Relaxed structures from a DFT study of these cases, among others:
- the reaction HF(g) → HF(surface, split or whole) on initially bare α-Al2O3(0001), after adsorbing 0.7 HF per nm²
- the reaction HF(g) → HF(surface, split or whole) on initially bare α-Al2O3(0001), after adsorbing 2.9 HF per nm²
- the removal of one surface atom as AlF3(g) on initially bare α-Al2O3(0001), after adsorbing 2.9 HF per nm²
- the removal of one surface atom as H2O(g) on initially bare α-Al2O3(0001), after adsorbing 2.9 HF per nm²
- the reaction HF(g) → HF(surface, split or whole) on initially bare α-Al2O3(0001), after adsorbing 5.1 HF per nm²
- the removal of one surface atom as AlF3(g) on initially bare α-Al2O3(0001), after adsorbing 5.1 HF per nm²
- the removal of one surface atom as H2O(g) on initially bare α-Al2O3(0001), after adsorbing 5.1 HF per nm²
- the reaction HF(g) → HF(surface, split or whole) on initially bare α-Al2O3(0001), after adsorbing 7.3 HF per nm²

They can include metastable forms and reference structures, such as a clean host or a free molecule. Learned potentials proposed many of the starting structures, and made any amorphous part.

The surface at one coverage (Al56F14H14O84), relaxed in r2SCAN+rVV10 with the first 35 atoms held:
168
Lattice="12.5758 0 0 -6.2879 10.891 0 0 0 26" pbc="T T F"
Al 0.001 0 2
Al 8.085 1.556 2
Al 3.594 3.112 2
Al -0.897 4.668 2
Al 7.187 6.224 2
Al 2.696 7.78 2
Al -1.796 9.335 2
O 11.002 0.59 2.137
O 1.299 1.069 2.137
O 3.871 1.453 2.137
O 6.511 2.146 2.137
O 9.383 2.625 2.137
O -0.621 3.009 2.137
O 2.019 3.702 2.137
O 4.892 4.181 2.137
O 7.464 4.565 2.137
O -2.472 5.258 2.137
O 0.401 5.737 2.137
O 2.972 6.121 2.137
O 5.612 6.814 2.137
O -4.091 7.293 2.137
O -1.519 7.677 2.137
O 1.121 8.369 2.137
O 3.994 8.848 2.137
O 6.565 9.233 2.137
O -3.37 9.925 2.137
O -0.498 10.404 2.137
O 2.074 10.789 2.137
Al 5.391 1.038 3.002
Al 0.899 2.594 3.002
Al 8.984 4.149 3.002
Al 4.492 5.705 3.002
Al 0.001 7.261 3.002
Al -4.491 8.817 3.002
Al 3.594 10.373 3.002
Al 2.694 0.519 3.281
Al 10.779 2.076 3.276
Al 6.285 3.631 3.277
Al 1.798 5.187 3.284
Al -2.691 6.741 3.282
Al 5.39 8.298 3.282
Al 0.9 9.852 3.283
O 4.276 0.061 4.294
O 6.781 0.551 4.277
O 9.598 0.933 4.272
O -0.216 1.619 4.275
O 2.296 2.1 4.28
O 5.099 2.483 4.281
O 7.862 3.178 4.267
O 10.386 3.672 4.277
O 0.612 4.045 4.274
O 3.378 4.731 4.277
O 5.891 5.224 4.282
O 8.696 5.603 4.276
O -1.109 6.295 4.285
O 1.401 6.79 4.288
O 4.213 7.152 4.275
O 6.972 7.846 4.28
O -3.088 8.339 4.287
O -0.28 8.716 4.286
O 2.475 9.403 4.283
O 4.992 9.898 4.277
O -4.772 10.268 4.279
Al 8.083 1.546 5.124
Al 6.286 10.89 5.141
Al 3.589 3.105 5.164
Al -0.885 4.67 5.178
Al 7.178 6.233 5.159
Al 2.711 7.789 5.162
Al -1.787 9.333 5.158
Al 5.374 1.012 5.621
Al 0.891 2.576 5.6
Al 8.991 4.163 5.582
Al 4.485 5.711 5.611
Al 0.015 7.267 5.621
Al -4.487 8.819 5.611
Al 3.59 10.366 5.634
O 6.681 2.037 6.435
O 9.162 2.531 6.419
O 2.197 3.577 6.417
O 7.471 4.789 6.446
O -2.268 5.147 6.433
O 2.953 6.345 6.446
O 3.813 8.716 6.437
O 6.561 9.438 6.444
O 8.352 0.138 6.46
O 11.177 0.514 6.471
O 1.077 0.948 6.481
O 3.875 1.671 6.498
O -0.604 3.226 6.463
O 4.689 4.069 6.461
O 0.204 5.628 6.481
O 5.805 6.681 6.486
O 8.307 7.175 6.459
O -1.509 7.911 6.474
O 1.295 8.266 6.508
O -3.193 9.822 6.489
O -0.674 10.294 6.518
Al 6.292 3.627 7.243
Al 10.743 2.173 7.309
Al 1.8 5.16 7.295
Al -2.665 6.703 7.291
Al 2.672 0.559 7.413
Al 5.401 8.29 7.396
Al 0.998 9.864 7.468
Al 8.049 1.618 7.691
Al -1.805 9.35 7.721
Al 6.235 10.817 7.695
Al 3.522 3.129 7.788
Al -0.915 4.692 7.846
Al 7.235 6.174 7.767
Al 2.633 7.744 7.753
F 9.611 1.18 8.454
F 4.21 7.33 8.507
F -4.798 10.472 8.544
O 6.995 0.468 8.597
O 2.389 1.965 8.594
O 5.133 2.689 8.646
O 7.645 3.144 8.594
O 10.49 3.529 8.558
O 3.105 4.66 8.576
O 6.013 5 8.611
O 8.782 5.753 8.625
O 6.787 7.705 8.57
O -2.958 8.17 8.609
H -3.884 8.479 8.642
O 2.397 9.311 8.615
O 5.168 9.718 8.581
O -2.243 10.857 8.629
O -0.398 1.503 8.692
H 5.219 1.716 8.68
O 0.629 4.187 8.662
H 5.092 5.332 8.651
O -1.311 6.291 8.658
O 1.537 6.609 8.68
O -0.288 8.888 8.686
H 11.53 1.241 9.372
Al 0.996 2.602 9.41
Al 9.051 4.048 9.518
H 6.747 7.788 9.53
H -0.126 9.39 9.504
H -2.597 10.816 9.522
H 6.977 0.562 9.559
Al 3.783 9.677 9.646
Al 0.036 7.206 9.702
Al 1.975 5.212 9.876
Al 6.244 3.537 9.983
Al -2.822 6.733 9.957
F 10.423 0.227 10.593
H 9.653 1.741 10.628
F 7.608 4.461 10.648
F 1.882 3.583 10.699
F -2.582 5.118 10.684
F 0.49 5.761 10.733
F 0.925 8.271 10.726
F 6.593 2.05 10.82
O 9.213 2.59 10.823
F -4.124 7.381 10.822
F -1.46 7.539 10.751
F 3.899 8.507 10.864
F 5 4.206 10.953
H 3.377 6.938 11.04
O 0.393 1.75 11.063
H 4.001 5.432 11.12
O 3.169 5.97 11.055
H -0.306 1.094 11.221
H 8.329 2.354 11.169
H 0.672 2.151 11.895

The surface at one coverage (Al56F21H21O84), relaxed in r2SCAN+rVV10 with the first 35 atoms held:
182
Lattice="12.5758 0 0 -6.2879 10.891 0 0 0 26" pbc="T T F"
Al 0.001 0 2
Al 8.085 1.556 2
Al 3.594 3.112 2
Al -0.897 4.668 2
Al 7.187 6.224 2
Al 2.696 7.78 2
Al -1.796 9.335 2
O 11.002 0.59 2.137
O 1.299 1.069 2.137
O 3.871 1.453 2.137
O 6.511 2.146 2.137
O 9.383 2.625 2.137
O -0.621 3.009 2.137
O 2.019 3.702 2.137
O 4.892 4.181 2.137
O 7.464 4.565 2.137
O -2.472 5.258 2.137
O 0.401 5.737 2.137
O 2.972 6.121 2.137
O 5.612 6.814 2.137
O -4.091 7.293 2.137
O -1.519 7.677 2.137
O 1.121 8.369 2.137
O 3.994 8.848 2.137
O 6.565 9.233 2.137
O -3.37 9.925 2.137
O -0.498 10.404 2.137
O 2.074 10.789 2.137
Al 5.391 1.038 3.002
Al 0.899 2.594 3.002
Al 8.984 4.149 3.002
Al 4.492 5.705 3.002
Al 0.001 7.261 3.002
Al -4.491 8.817 3.002
Al 3.594 10.373 3.002
Al 2.697 0.516 3.278
Al 10.782 2.072 3.278
Al 6.29 3.628 3.278
Al 1.799 5.184 3.278
Al -2.692 6.74 3.278
Al 5.392 8.296 3.278
Al 0.901 9.851 3.278
O 4.278 0.073 4.298
O 6.836 0.555 4.271
O 9.589 0.92 4.283
O -0.213 1.629 4.298
O 2.344 2.111 4.271
O 5.098 2.476 4.283
O 7.871 3.185 4.298
O 10.429 3.667 4.271
O 0.607 4.032 4.283
O 3.38 4.74 4.298
O 5.938 5.223 4.271
O 8.691 5.587 4.283
O -1.112 6.296 4.298
O 1.446 6.778 4.271
O 4.2 7.143 4.283
O 6.973 7.852 4.298
O -3.045 8.334 4.271
O -0.292 8.699 4.283
O 2.482 9.408 4.298
O 5.039 9.89 4.271
O -4.783 10.255 4.283
Al 0.011 0.031 5.252
Al 8.095 1.587 5.252
Al 3.604 3.142 5.253
Al -0.888 4.698 5.252
Al 7.197 6.254 5.252
Al 2.706 7.81 5.252
Al -1.786 9.366 5.253
Al 5.461 0.984 5.545
Al 0.97 2.54 5.545
Al 9.054 4.096 5.545
Al 4.563 5.652 5.545
Al 0.071 7.208 5.545
Al -4.42 8.764 5.545
Al 3.665 10.319 5.545
O 11.157 0.41 6.424
O 1.156 0.958 6.387
O 6.666 1.966 6.424
O 9.241 2.514 6.387
O 2.174 3.522 6.424
O 4.75 4.07 6.387
O -2.317 5.077 6.424
O 0.258 5.626 6.387
O 5.767 6.633 6.424
O 8.343 7.182 6.387
O 1.276 8.189 6.424
O 3.851 8.738 6.387
O -3.216 9.745 6.424
O -0.64 10.294 6.388
O 8.428 0.027 6.529
O 3.937 1.583 6.529
O -0.555 3.138 6.529
O 7.53 4.694 6.529
O 3.039 6.25 6.529
O -1.453 7.806 6.53
O 6.632 9.362 6.529
Al 2.649 0.4 7.081
Al 10.734 1.956 7.081
Al 6.242 3.511 7.081
Al 1.751 5.067 7.081
Al -2.74 6.623 7.081
Al 5.344 8.179 7.081
Al 0.853 9.735 7.081
H 8.557 0.566 7.364
H 4.066 2.122 7.364
H -0.425 3.678 7.365
H 7.659 5.234 7.365
H 3.168 6.789 7.365
H -1.324 8.346 7.365
H 6.761 9.901 7.365
H 11.886 0.033 8.725
H 7.395 1.589 8.725
H 2.903 3.145 8.725
H -1.588 4.701 8.725
H 6.496 6.256 8.725
H 2.005 7.812 8.726
H -2.487 9.368 8.725
O 2.736 0.414 8.832
O 10.82 1.969 8.832
O 6.329 3.525 8.832
O 1.837 5.081 8.832
O -2.654 6.637 8.832
O 5.43 8.193 8.832
O 0.939 9.749 8.832
O 8.289 1.238 8.866
O 3.798 2.794 8.866
O -0.694 4.35 8.866
O 7.391 5.905 8.866
O 2.899 7.461 8.866
O -1.592 9.017 8.866
O -6.084 10.573 8.866
F 5.402 0.738 8.978
F 0.91 2.293 8.978
F 8.994 3.849 8.978
F 4.503 5.405 8.978
F 0.012 6.961 8.978
F -4.48 8.517 8.978
F 3.605 10.073 8.978
Al 1.293 0.752 9.917
Al 3.943 1.253 9.938
Al 9.377 2.308 9.917
Al -0.548 2.808 9.938
Al 4.886 3.863 9.917
Al 7.536 4.364 9.938
Al 0.395 5.419 9.917
Al 3.045 5.92 9.938
Al 8.479 6.975 9.917
Al -1.446 7.476 9.938
Al 3.988 8.531 9.917
Al 6.638 9.032 9.938
Al -0.504 10.087 9.917
Al 2.147 10.588 9.938
F 6.995 0.105 10.941
F 9.538 0.8 10.905
F 2.504 1.661 10.941
F 5.047 2.356 10.905
F 10.589 3.217 10.941
F 0.556 3.912 10.905
F 6.097 4.772 10.941
F 8.64 5.468 10.905
F 1.606 6.329 10.94
F 4.149 7.024 10.905
F -2.885 7.884 10.94
F -0.343 8.58 10.905
F 5.199 9.44 10.941
F -4.834 10.136 10.905
O -0.082 1.377 10.953
O 8.002 2.933 10.953
O 3.511 4.489 10.953
O -0.981 6.045 10.953
O 7.104 7.601 10.953
O 2.613 9.157 10.953
O -1.879 10.713 10.953
H 11.846 0.796 11.36
H 7.355 2.353 11.36
H 2.863 3.908 11.359
H -1.628 5.464 11.359
H 6.457 7.02 11.36
H 1.965 8.576 11.36
H -2.526 10.132 11.36
